Calculated properties

r2SCAN meta-GGA gives cleavage fracture on (001) planes in zirconium trialuminide (ZrAl3) in No. 139 (D023 structure, cut between atomic planes 2.14 Å apart, with 1 Al per cell outermost on one side and 2 Al per cell on the other) (remark: r2SCAN probably overstates the clean faces' magnetism) a rigid separation energy (at a rigid opening of 1.05 Å) of 1.757 J/m², a rigid separation energy (at a rigid opening of 1.4 Å) of 2.329 J/m², a rigid separation energy (at a rigid opening of 1.9 Å) of 2.884 J/m², a rigid separation energy (at a rigid opening of 2.6 Å) of 3.255 J/m², a rigid separation energy (at a rigid opening of 3.6 Å) of 3.412 J/m² and a rigid separation energy (rigidly separated, far apart) of 3.455 J/m².
r2SCAN meta-GGA predicts that (100) cleavage through a layer of interstitial N in molybdenum (Mo) in No. 229 (2.52 N per nm² or 1 per 4 primitive cells of the plane, neutral cell, cut between atomic planes 1.58 Å apart) (remark: r2SCAN probably overstates the clean faces' magnetism) has a rigid separation energy (at a rigid opening of 0.25 Å) of 0.441 J/m², a rigid separation energy (at a rigid opening of 0.45 Å) of 1.149 J/m², a rigid separation energy (at a rigid opening of 0.57 Å) of 1.619 J/m², a rigid separation energy (at a rigid opening of 0.65 Å) of 1.935 J/m², a rigid separation energy (at a rigid opening of 0.9 Å) of 2.870 J/m² and a rigid separation energy (at a rigid opening of 1.4 Å) of 4.379 J/m².